According to r2SCAN+D3(BJ), WMoV2O10 in P-4, #81 (remark: not the ground state; doubtful) has a hole mass (harmonic mean over directions) of 2.975 m_e.

At the r2SCAN level, GaInB2As4 in Amm2, #38 (remark: doubtful: the gap is so narrow that the bands may be inverted) shows a hole mass (harmonic mean over directions) of 0.135 m_e.

According to rMGGAC, VNbIn2O8 in P2, #3 (remark: doubtful) has a hole mass (harmonic mean over directions) of 1.392 m_e.

According to r2SCAN, NaLiTiF6 in P312 (remark: doubtful: two programs disagree under PBEsol) has a hole mass (harmonic mean over directions) of 2.585 m_e.

According to r2SCAN, BeMg3N2O in P4/mmm, #123 (remark: doubtful) has a hole mass (harmonic mean over directions) of 1.196 m_e.

At the mBJ level, GaBP2 in R3m, #160 shows a hole mass (harmonic mean over directions) of 0.313 m_e.

At the PBEsol level, ZrMgSe2 in P6_3/mmc, #194 shows a hole mass (harmonic mean over directions) of 0.349 m_e.

According to r2SCAN, AuCaSrSb in F-43m, #216 has a hole mass (harmonic mean over directions) of 0.122 m_e, a shear modulus (Hill average) of 22.66 GPa, a Young's modulus (Hill average) of 58.13 GPa, an elastic constant C11 of 95.69 GPa and an elastic constant C12 of 19.00 GPa.

According to PBEsol, Al4Ga2P3As3 in Pmm2, #25 has a hole mass (harmonic mean over directions) of 0.254 m_e, a shear modulus (Hill average) of 44.02 GPa, a Young's modulus (Hill average) of 111.3 GPa, a Poisson's ratio (Hill average) of 0.264 and a Vickers hardness (empirical estimate) of 6.647 GPa.

At the PBEsol level, Zn3PbSe3Te in Pmm2, #25 (remark: doubtful) shows a hole mass (harmonic mean over directions) of 0.275 m_e.

According to r2SCAN+D3(BJ), LuH2Cl in R-3m, #166 has a hole mass (harmonic mean over directions) of 0.215 m_e.

At the PBEsol level, Sc3LuS4F4 in I4mm, #107 shows a hole mass (harmonic mean over directions) of 0.485 m_e, a shear modulus (Hill average) of 64.25 GPa, a Young's modulus (Hill average) of 164.7 GPa, a highest zone-centre vibration of the computed cell of 426.2 cm⁻¹, an energy of mixing from ScSF and LuSF in the P4/nmm structure of 9.914 meV/atom and a Poisson's ratio (Hill average) of 0.282.

At the r2SCAN+D3(BJ) level, Sc2SSe2 in C2/m, #12 shows a hole mass (harmonic mean over directions) of 0.409 m_e.

At the r2SCAN level, Lu4S3O4 in Amm2, #38 shows a hole mass (harmonic mean over directions) of 0.777 m_e.

According to HSE06, SnPb2O6 in C2/m has a hole mass (harmonic mean over directions) of 2.464 m_e, a shear modulus (Hill average) of 40.37 GPa, a Young's modulus (Hill average) of 107.8 GPa, a highest zone-centre vibration of the computed cell of 717.3 cm⁻¹, an energy of mixing from PbO2 and SnO2 in the C2/m structure of 5.017 meV/atom and a Poisson's ratio (Hill average) of 0.336.

At the r2SCAN level, Rb2SICl3Br2 in Fmm2, #42 (remark: doubtful) shows a hole mass (harmonic mean over directions) of 1.046 m_e.

According to PBEsol, ScWN3 in P21/m (remark: doubtful) has a hole mass (harmonic mean over directions) of 2.131 m_e.

At the r2SCAN level, YClBr2 in C2/m shows a hole mass (harmonic mean over directions) of 1.547 m_e.

According to PBEsol, BaSrHfPtO6 in Cm (remark: doubtful) has a hole mass (harmonic mean over directions) of 2.187 m_e.

According to PBEsol, CuLaO2 in P6_3/mmc, #194 (remark: doubtful: two programs disagree under PBEsol) has a hole mass (harmonic mean over directions) of 1.967 m_e.

According to r2SCAN, strontium yttrium oxide in Fd-3m, #227 has a hole mass (harmonic mean over directions) of 1.536 m_e.

At the HSE06 level, GaYTe2 in Amm2, #38 (remark: doubtful) shows a hole mass (harmonic mean over directions) of 0.306 m_e.

According to AM05, Ag2TaAsO6 in P-1 has a hole mass (harmonic mean over directions) of 2.458 m_e.

According to GLLB-SC, ZnPbSSe in P6_3mc, #186 has a hole mass (harmonic mean over directions) of 0.680 m_e.

At the PBEsol level, SnAg2BeS4 in I-42m, #121 (remark: doubtful: the gap is so narrow that the bands may be inverted) shows a hole mass (harmonic mean over directions) of 0.198 m_e.

At the PBEsol level, MgRbSbCl6 in P312, #149 shows a hole mass (harmonic mean over directions) of 4.059 m_e.

According to AK13, VTa3Zn6O16 in Cm, #8 (remark: doubtful) has a hole mass (harmonic mean over directions) of 4.247 m_e.

According to PBEsol, TaCs2OI4Br in I4mm, #107 (remark: doubtful) has a hole mass (harmonic mean over directions) of 0.689 m_e.

According to PBEsol, Li5Na3S4 in Pm, #6 (remark: doubtful) has a hole mass (harmonic mean over directions) of 1.107 m_e.

At the LDA level, AgLaCaTe3 in P2_1/m, #11 shows a hole mass (harmonic mean over directions) of 0.309 m_e.

According to PBEsol, KZrPO5 in C2/c (remark: doubtful) has a hole mass (harmonic mean over directions) of 0.813 m_e.

At the r2SCAN level, CuAl3Sb2Te2 in P-4m2 shows a hole mass (harmonic mean over directions) of 0.286 m_e.